DFT results

Sc₂Ni₃RhSi₄ (P4̄m2) was studied in DFT (r2SCAN), where its imaginary part of the interband dielectric function at 3 eV equals 14 and its imaginary part of the interband dielectric function at 5 eV equals 7.9.